quartz (silica) (space group P3221), Na_i–Ge_Si pair, spin magnetic moments of 1 and 0 μB in charge states 0 and -1, respectively, metastable in charge state 0 by r2SCAN (remark: it has rearranged away from the named sites; one charge is never the lowest (negative U); such values missed their lab check) → Franck–Condon relaxation energy in charge state 0 after a vertical transition from charge state -1 1.25 eV, S (q = 0, from the q = -1 geometry) 33, ħω_eff, charge state q = 0, along the 0/-1 configuration coordinate 31 meV, Franck–Condon relaxation energy in charge state -1 after a vertical transition from charge state 0 1.36 eV, S (q = -1, from the q = 0 geometry) 35, ħω_eff, charge state q = -1, along the 0/-1 configuration coordinate 31 meV